First-principles data

Calculations on the (110) surface plane of orthorhombic Ba2Pt3 intermetallic (Cmce) (4.9 Å film) with AM05 yield a CBM depth below vacuum of 2.09 eV.
With HSE06 hybrid DFT, we obtain for a neutral Cd vacancy defect (Vac_Cd) (site 3 of 4) in rhombohedral magnesium cadmium zinc selenide (Mg2Cd4ZnSe7) (R3m) (42-atom cell) (remark: doubtful: the moment doesn't fit the electron count, so bands are partly filled on this k-mesh) a calculated largest gap near EF of 1.382 eV, a calculated HOMO-LUMO gap of 0.000 eV, a total magnetic moment per cell of 1 μB and a maximum spin magnetic moment on a single atom of 0.450 μB.
Calculations on the (110) surface plane of tetragonal MoPt2Ag intermetallic (P4/mmm) (7.9 Å film) with WC yield a work function of 4.76 eV.
Calculations on a neutral Si vacancy (next to 1 Si, 5 Ta and 3 Zr) in Zr2Ta3Si4 (P21/c) (36-atom cell) with HSEsol yield a D(E) averaged from about 0.4 eV below to about 0.4 eV above EF of 0.244 states/eV per atom.
With r²SCAN+D4, we obtain for cubic Al4PSb3 (P-43m) a calculated band gap of 1.21 eV.
Calculations on a Li dopant on a Hg site (Li_Hg) (site 2 of 3) in monoclinic mercury zinc selenide (Hg3Zn2Se5) (Cm) (1 in 9) with DFT-LDA (remark: doubtful: it includes the strain energy of another functional's geometry) yield a substitution energy of -1.19 eV.
With DFT (PBEsol), we obtain for MgHgCd6S4Se4 (Pm) a formation energy of -0.63 eV per atom.
With HSE06 hybrid DFT, we obtain for orthorhombic PuZnPd intermetallic (Imma) a calculated band gap of 0.00 eV.
Calculations on the (11-20) hexagonal C2GaNb4P surface (P-6m2) (6.4 Å film) with PET-OMAD-S (machine-learned potential) yield a surface energy of 2.51 J/m2.
Calculations on a neutral Cu-on-Ga antisite defect (Cu_Ga) in tetragonal LaCuZnGa2 intermetallic (I-4m2) (25-atom cell, from the pure elements) with PET-OMat-S (machine-learned potential) yield a defect formation enthalpy ΔHf of 0.88 eV.
With HSE06 hybrid DFT, we obtain for a Sn dopant on a Pb site (Sn_Pb) in tetragonal Yb2Au2Pb intermetallic (P4/mbm) (1 in 6) a D(E) averaged from about 0.4 eV below to about 0.4 eV above EF of 0.376 states/eV per atom.
With DFT (PBEsol), we obtain for a Hg dopant on a Zn site (Hg_Zn) in ZrCuSiAs-type AsLaOZn (1 in 8) a substitution energy of 0.86 eV.